{"formula": "Ti-Mo-Co compound Ti2MoCo", "sg": "P4/mmm", "xc": "r2SCAN", "Ti 3d contribution to N(EF) in states per eV per Ti atom": 0.50, "Mo 4d contribution to N(EF) in states per eV per Mo atom": 0.79, "Co 3d contribution to N(EF) in states per eV per Co atom": 0.40}
{"formula": "scandium gallium arsenide Sc10Ga3As3", "sg": "P-62m", "xc": "r2SCAN", "Sc 3d contribution to N(EF) in states per eV per Sc atom": 0.61, "Ga 4s contribution to N(EF) in states per eV per Ga atom": 0.005, "Ga 4p contribution to N(EF) in states per eV per Ga atom": 0.14, "As 4s contribution to N(EF) in states per eV per As atom": 0.005, "As 4p contribution to N(EF) in states per eV per As atom": 0.041}
{"formula": "barium calcium bismuth oxide Ba2CaBiO6", "sg": "Fm-3m", "xc": "r2SCAN", "Ba 5d contribution to N(EF) in states per eV per Ba atom": 0.047, "Ca 3d contribution to N(EF) in states per eV per Ca atom": 0.019, "Bi 6s contribution to N(EF) in states per eV per Bi atom": 0.00, "Bi 6p contribution to N(EF) in states per eV per Bi atom": 0.010, "O 2p contribution to N(EF) in states per eV per O atom": 0.97}
{"formula": "rubidium silver vanadium telluride Rb2Ag2VTe4", "sg": "C222", "xc": "r²SCAN+rVV10", "Ag 4d contribution to N(EF) in states per eV per Ag atom": 0.047, "V 3d contribution to N(EF) in states per eV per V atom": 1.34, "Te 5s contribution to N(EF) in states per eV per Te atom": 0.003, "Te 5p contribution to N(EF) in states per eV per Te atom": 0.19}
{"formula": "ordered Ba0.2Sr0.4Ca0.4", "sg": "P4/mbm", "xc": "r2SCAN", "Ba 5d contribution to N(EF) in states per eV per Ba atom": 0.90, "Sr 4d contribution to N(EF) in states per eV per Sr atom": 0.87, "Ca 3d contribution to N(EF) in states per eV per Ca atom": 0.51}
{"formula": "Ca2FeB10", "sg": "Pbam", "xc": "r2SCAN", "Ca 3d contribution to N(EF) in states per eV per Ca atom": 0.020, "Fe 3d contribution to N(EF) in states per eV per Fe atom": 0.15, "B 2p contribution to N(EF) in states per eV per B atom": 0.019}
{"formula": "Ni-Rh compound Ni2Rh", "sg": "Cmcm", "xc": "r2SCAN", "Ni 3d contribution to N(EF) in states per eV per Ni atom": 0.80, "Rh 4d contribution to N(EF) in states per eV per Rh atom": 0.71}
{"formula": "La6CoPd2", "sg": "P21/c", "xc": "r2SCAN", "La 5d contribution to N(EF) in states per eV per La atom": 1.12, "La 4f contribution to N(EF) in states per eV per La atom": 0.11, "Co 3d contribution to N(EF) in states per eV per Co atom": 0.40, "Pd 4d contribution to N(EF) in states per eV per Pd atom": 0.099}
{"formula": "Cr-Ni-Rh compound Cr2NiRh", "sg": "Pmmn", "xc": "r2SCAN", "Cr 3d contribution to N(EF) in states per eV per Cr atom": 0.77, "Ni 3d contribution to N(EF) in states per eV per Ni atom": 0.68, "Rh 4d contribution to N(EF) in states per eV per Rh atom": 0.61}
{"formula": "Zr3AlB4", "sg": "Pmmm", "xc": "r2SCAN", "Zr 4d contribution to N(EF) in states per eV per Zr atom": 0.47, "Al 3p contribution to N(EF) in states per eV per Al atom": 0.19, "B 2p contribution to N(EF) in states per eV per B atom": 0.084}
{"formula": "Ag-Zn-In compound Ag3ZnIn", "sg": "P-1", "xc": "r2SCAN", "Ag 4d contribution to N(EF) in states per eV per Ag atom": 0.034, "Zn 3d contribution to N(EF) in states per eV per Zn atom": 0.005, "In 5s contribution to N(EF) in states per eV per In atom": 0.085, "In 5p contribution to N(EF) in states per eV per In atom": 0.36}
{"formula": "Ga-Al compound GaAl11", "sg": "P6/mmm", "xc": "r2SCAN", "Ga 4s contribution to N(EF) in states per eV per Ga atom": 0.12, "Ga 4p contribution to N(EF) in states per eV per Ga atom": 0.26, "Al 3p contribution to N(EF) in states per eV per Al atom": 0.26}
{"formula": "erbium iron silicide Er2Fe3Si5", "sg": "P4/mnc", "xc": "r2SCAN", "Er 5d contribution to N(EF) in states per eV per Er atom": 0.26, "Fe 3d contribution to N(EF) in states per eV per Fe atom": 0.63, "Si 3p contribution to N(EF) in states per eV per Si atom": 0.10}
{"formula": "Ca-Au-Sn compound Ca3AuSn2", "sg": "P4/mmm", "xc": "r2SCAN", "Ca 3d contribution to N(EF) in states per eV per Ca atom": 0.35, "Au 5d contribution to N(EF) in states per eV per Au atom": 0.041, "Sn 5s contribution to N(EF) in states per eV per Sn atom": 0.060, "Sn 5p contribution to N(EF) in states per eV per Sn atom": 0.47}
{"formula": "PtCuZn3", "sg": "C2/c", "xc": "r2SCAN", "Pt 5d contribution to N(EF) in states per eV per Pt atom": 0.22, "Cu 3d contribution to N(EF) in states per eV per Cu atom": 0.12, "Zn 3d contribution to N(EF) in states per eV per Zn atom": 0.007}
{"formula": "chromium hafnium selenide CrHf3Se8", "sg": "R-3m", "xc": "r²SCAN+rVV10", "Cr 3d contribution to N(EF) in states per eV per Cr atom": 0.39, "Hf 5d contribution to N(EF) in states per eV per Hf atom": 0.078, "Se 4p contribution to N(EF) in states per eV per Se atom": 0.43}
{"formula": "Ru-Mn-Ga compound Ru2MnGa", "sg": "P4/mmm", "xc": "r2SCAN", "Ru 4d contribution to N(EF) in states per eV per Ru atom": 0.72, "Mn 3d contribution to N(EF) in states per eV per Mn atom": 0.35, "Ga 4s contribution to N(EF) in states per eV per Ga atom": 0.005, "Ga 4p contribution to N(EF) in states per eV per Ga atom": 0.097}
{"formula": "Sc-Mg-Ru compound Sc4MgRu", "sg": "P4/mmm", "xc": "r2SCAN", "Sc 3d contribution to N(EF) in states per eV per Sc atom": 0.65, "Ru 4d contribution to N(EF) in states per eV per Ru atom": 0.24}
{"formula": "Ag6F12Ge", "sg": "R-3", "xc": "r2SCAN", "Ag 4d contribution to N(EF) in states per eV per Ag atom": 0.87, "Ge 4s contribution to N(EF) in states per eV per Ge atom": 0.006, "Ge 4p contribution to N(EF) in states per eV per Ge atom": 0.007, "F 2p contribution to N(EF) in states per eV per F atom": 0.18}
{"formula": "La3ScMg", "sg": "C2/m", "xc": "r2SCAN", "La 5d contribution to N(EF) in states per eV per La atom": 0.99, "La 4f contribution to N(EF) in states per eV per La atom": 0.11, "Sc 3d contribution to N(EF) in states per eV per Sc atom": 0.96}
{"formula": "cobalt gallium iridium oxide CoGa2IrO8", "sg": "Cmmm", "xc": "r²SCAN+U", "Co 3d contribution to N(EF) in states per eV per Co atom": 0.058, "Ga 4s contribution to N(EF) in states per eV per Ga atom": 0.002, "Ga 4p contribution to N(EF) in states per eV per Ga atom": 0.017, "Ir 5d contribution to N(EF) in states per eV per Ir atom": 1.22, "O 2p contribution to N(EF) in states per eV per O atom": 0.22}
{"formula": "ScZrGa2", "sg": "Amm2", "xc": "r2SCAN", "Sc 3d contribution to N(EF) in states per eV per Sc atom": 1.00, "Zr 4d contribution to N(EF) in states per eV per Zr atom": 1.16, "Ga 4s contribution to N(EF) in states per eV per Ga atom": 0.008, "Ga 4p contribution to N(EF) in states per eV per Ga atom": 0.24}
{"formula": "silver gold selenide AgAuSe2", "sg": "C2/m", "xc": "r2SCAN", "Ag 4d contribution to N(EF) in states per eV per Ag atom": 0.057, "Au 5d contribution to N(EF) in states per eV per Au atom": 0.066, "Se 4p contribution to N(EF) in states per eV per Se atom": 0.18}
{"formula": "Lu-Rh-Sn compound LuRhSn", "sg": "P-62m", "xc": "r2SCAN", "Lu 5d contribution to N(EF) in states per eV per Lu atom": 0.48, "Lu 4f contribution to N(EF) in states per eV per Lu atom": 0.004, "Rh 4d contribution to N(EF) in states per eV per Rh atom": 0.48, "Sn 5s contribution to N(EF) in states per eV per Sn atom": 0.015, "Sn 5p contribution to N(EF) in states per eV per Sn atom": 0.51}